tungsten dinitride (WN2) (Fd-3m), +3% strain applied along the [001] axis | PBEsol (remark: doubtful) | hole mass (harmonic mean over directions) 0.203 m_e
cubic barium metastannate, -0.5% strain applied along the [001] axis | PBE+SOC (remark: doubtful) | hole mass (harmonic mean over directions) 0.982 m_e
ordered In0.5Ga0.5AlO3 (Cm) | PBE | hole mass (harmonic mean over directions) 3.234 m_e
ordered Sn0.5Ge0.5S0.5Se0.5 (R3m) | PBE | hole mass (harmonic mean over directions) 0.259 m_e
orthorhombic barium metatitanate, +4.5% strain applied along the [100] axis | LDA | hole mass (harmonic mean over directions) 1.197 m_e
Ba2SnGeS4, sheet | vdW-DF-cx | hole mass (harmonic mean over directions) 0.314 m_e
CdHgPCl (Pmm2), +1.2% biaxial strain in the (010) plane | r²SCAN+rVV10 (remark: doubtful) | hole mass (harmonic mean over directions) 0.495 m_e
Hf2SnO6 (P-3m1) | PBE | hole mass (harmonic mean over directions) 0.982 m_e
monoclinic zirconium(IV) oxide, (001) in-plane biaxial strain of +1.5% | PBE (remark: doubtful) | hole mass (harmonic mean over directions) 2.400 m_e
Rb2CsScF6 (I4/m), +2.4% biaxial strain in the (110) plane | r2SCAN (remark: doubtful) | hole mass (harmonic mean over directions) 3.501 m_e
wurtzite aluminium nitride (P63mc), +0.8% strain applied along the [0001] axis | LDA | hole mass (harmonic mean over directions) 0.719 m_e | energy relative to the unstrained cell 0.594 meV/atom | uniaxial stress, positive in tension 2.632 GPa
Ge2SiN4 (Cc), -3% strain applied along the [010] axis | LDA (remark: doubtful) | hole mass (harmonic mean over directions) 1.298 m_e
SnSi5C6 (Cm), -1% biaxial strain in the (001) plane | PBE | hole mass (harmonic mean over directions) 0.493 m_e | energy relative to the unstrained cell 3.612 meV/atom | mean in-plane stress, positive in tension -5.244 GPa
ordered Sn0.375Si0.625 (Pm) | PBEsol (remark: doubtful: the gap is so narrow that the bands may be inverted) | hole mass (harmonic mean over directions) 0.128 m_e
KPd2O3 (R-3m) | revTPSS (remark: doubtful) | hole mass (harmonic mean over directions) 1.026 m_e
Ba4PbZr5O15 (Cmmm) | LDA (remark: doubtful) | hole mass (harmonic mean over directions) 1.315 m_e